DFT results

Within HSE12s, Fe3MgSn2 [No. 191] is found to have a net magnetic moment of 1.58 μB/atom. CuAu-I-type MnPd was studied in r2SCAN+SOC (remark: not the ground state), where its net magnetic moment equals 2.30 μB/atom. Mg3Sc4Ir [No. 123] was studied in BEEF-vdW (remark: doubtful), where its net magnetic moment equals 0.08 μB/atom. CoNi3S4 [No. 215] was studied in optB88-vdW+SOC, where its net magnetic moment equals 0.17 μB/atom. CuSnCl6 [No. 148] was studied in DFT (PBEsol), where its net magnetic moment equals 0.12 μB/atom. CoPt8 [No. 139] ((001)-plane biaxial strain: +1.5%, cell clamped out of plane) was studied in HSE06 hybrid DFT, where its net magnetic moment equals 0.59 μB/atom. Within HSE06 hybrid DFT, Mn5SSe3Te [No. 160] (remark: not the ground state) is found to have a net magnetic moment of 2.50 μB/atom. Co4Rh [No. 87] was studied in WC, where its net magnetic moment equals 1.52 μB/atom. Within DFT (PBEsol), OsAlCl6 [No. 166] (lattice fixed to that of OsTlCl6) is found to have a net magnetic moment of 0.12 μB/atom. Cu8Co [No. 139] was studied in PBEsol+SOC, where its net magnetic moment equals 0.12 μB/atom. Pt2RhCu3 [No. 123] was studied in PBEsol+SOC, where its net magnetic moment equals 0.13 μB/atom. Fe3As2 [No. 164] (lattice fixed to that of Ru3As2) was studied in DFT (PBEsol) (remark: doubtful), where its net magnetic moment equals 0.18 μB/atom. Zn3CoN [P4/mmm] was studied in DFT-LDA, where its net magnetic moment equals 0.10 μB/atom. Within N12-SX, CoCuCrS4 [No. 16] is found to have a net magnetic moment of 0.29 μB/atom. MnNi5 [P2/m] was studied in HSE06 hybrid DFT, where its net magnetic moment equals 1.31 μB/atom. Ba3FeNb2O9 [P-3m1] was studied in HSE06 hybrid DFT, where its net magnetic moment equals 0.27 μB/atom. Within r2SCAN meta-GGA, FePdRhGe [F-43m] is found to have a net magnetic moment of 0.88 μB/atom. D03 triiron aluminide ((111) biaxial strain, ε = +2.4%) was studied in r2SCAN meta-GGA, where its net magnetic moment equals 1.89 μB/atom. In experiments on unstrained Fe3Al (Fm-3m), the saturation moment per atom is 1.3 μB. CrMn2Pd [Fm-3m] was studied in PBEsol+SOC, where its net magnetic moment equals 2.45 μB/atom. RbReCl6 [No. 148] was studied in r2SCAN+D3(BJ)-ATM, where its net magnetic moment equals 0.25 μB/atom. Within HSE06 hybrid DFT, CoNi2 [No. 139] ((001) biaxial strain, ε = +1%) is found to have a net magnetic moment of 1.14 μB/atom. vanadium disulfide [No. 166] was studied in r2SCAN+D3(BJ)-ATM, where its net magnetic moment equals 0.32 μB/atom. Within HSE06 hybrid DFT, CrAuTe4 [No. 10] (remark: not the ground state) is found to have a net magnetic moment of 0.50 μB/atom. Within HSE06 hybrid DFT, GdCo2IrPt2 [No. 74] (remark: doubtful: the cell isn't fully relaxed) is found to have a net magnetic moment of 2.05 μB/atom. Mn2RuAl3 [P4/mmm] was studied in LDA (VWN), where its net magnetic moment equals 0.74 μB/atom. Within WC, ZrMnZn4 [No. 216] is found to have a net magnetic moment of 0.17 μB/atom. VHf2S3Se3 [No. 156] was studied in r2SCAN+rVV10, where its net magnetic moment equals 0.12 μB/atom. V4S5Te3 [No. 156] was studied in r2SCAN+SOC, where its net magnetic moment equals 0.38 μB/atom. Within BLYP, Pd3FeCu2 [No. 123] is found to have a net magnetic moment of 0.64 μB/atom. rutile VO2 [P42/mnm] (+1.5% biaxial strain in the (110) plane) was studied in HSE06 hybrid DFT, where its net magnetic moment equals 0.33 μB/atom. Within DFT-LDA, iron tetrafluoride [No. 65] (-0.75% [100] uniaxial strain) (remark: not the ground state) is found to have a net magnetic moment of 0.00 μB/atom. Mn3Pd2 [No. 123] was studied in DFT (PBEsol) (remark: not the ground state; doubtful), where its net magnetic moment equals 1.86 μB/atom.